* NF$_{3}$ on am-SiO$_{2}$ with a surface OH concentration of 4.1×10¹⁴ cm⁻², adsorbed without dissociation, 0.69/nm²: ωB97M-V//r²SCAN+rVV10 (remark: the same calculation in r2SCAN+rVV10 missed its lab check; one small patch, and a learned potential made the glass; the surface is metastable, as it has a lower form; at best metastable, as a reacted form is lower in r2SCAN+rVV10) adsorption energy, defined as E(adsorbate/surface) − E(surface) − E(free adsorbate) -0.36 eV